Simulation summary

crystal  symmetry  functional  calculated E_g^dir [eV]  calculated band gap with SOC [eV]  calculated minimum vertical band gap in the presence of SOC [eV]
monoclinic Sn2BaS3  Pm  HSE  1.22  1.20  1.20